Within r2SCAN+rVV10, an F atom (bonded to Ti of the surface) of adsorbed atomic F on (111) face of TiN with a full O adlayer, one-third H-capped, occupying the positions of the missing next N layer (adsorption density 1.08 nm⁻²) (remark: an idealized termination; a bond of the surface opens) is found to have an adsorbate–surface F–Ti bond length of 1.78 Å and a vertical distance above the highest heavy atom of the adsorbate-free surface of 2.4 Å.